Calculated properties

We ran r2SCAN+rVV10 on Ba2SiS4 (barium thiosilicate) (Pnma, #62) and found that its energy above hull is 0.0 meV/atom, its cohesive energy is 5.00 eV/atom and its density is 3.94 g/cm³. Measurements on it find a density of 3.88 g/cm³ (orthorhombic, direct density measurement).